Calculated properties

At the r2SCAN-D4/SMD//B3LYP-D4 level, the aqueous cleavage of the Hf-O bond of Hf(OH)3-OY(OH)2(H2O) (a cluster model of doped or mixed HfO2) by acid hydrolysis with H3O⁺ (reactants plus 3 explicit H2O, etchant conc. 1 M, hydrolysis route) (remark: this method missed its lab check; a structure keeps a stray imaginary mode; includes the metal's uptake of water; the metal may hold too few waters; forms with a further bridge, which can be much lower, were left out) shows a Gibbs energy of the product complex relative to the separated reactants (25 °C) of -119.2 kJ/mol. According to ωB97M-V/SMD//B3LYP-D4, Si-O bond breaking by H3PO4(aq) plus H3O⁺(aq) in SiO2 modeled as a Si(OH)2F-OSi(OH)3 cluster (associative mechanism, 3 additional explicit waters, preformed etchant complex at 1 mol/L) (remark: this method missed its lab check) has a Gibbs energy of the product complex relative to the separated reactants (25 °C) of 28.0 kJ/mol. At the LC-ωPBE-D3(BJ)/SMD//B3LYP-D4 level, Si-N bond scission by aqueous H3PO4 in Si(NH2)2(OH)-NHSiH3 (a model cluster for Si3N4) (3 additional explicit water molecules, 1 M etchant, associative mechanism) (remark: this method missed its lab check) shows a Gibbs energy of the product complex relative to the separated reactants (25 °C) of -93.8 kJ/mol. At the LC-ωPBE-D3(BJ)/SMD//B3LYP-D4 level, HF2⁻-mediated Si–Ge bond scission in the SiGe model cluster SiH2F-GeH3 in water (3 additional explicit water molecules, 1 M etchant, associative mechanism) (remark: this method missed its lab check) shows a Gibbs energy of the product complex relative to the separated reactants (25 °C) of -94.0 kJ/mol.